Computed values

compound  symmetry  case  functional  result  experiment
LaTeCl  Pnma, #62  -  DD-r²SCANH  calculated lowest direct band-gap energy E_dir 1.915 eV  -
CsIrSe2  R3m, #160  -  revPBE0  calculated lowest direct band-gap energy E_dir 2.909 eV  -
In5AlP6  P3m1, #156  -  LDA  calculated lowest direct band-gap energy E_dir 0.906 eV  -
rock-salt InN  Fm-3m  +1% uniaxial strain along [111], other dimensions held  HISS  calculated lowest direct band-gap energy E_dir 2.870 eV; strain-induced change in total energy 1.573 meV per atom; uniaxial tensile stress (negative in compression) 4.095 GPa  unstrained InN (wurtzite, P63mc): band gap = 0.7 eV (298 K, approximate)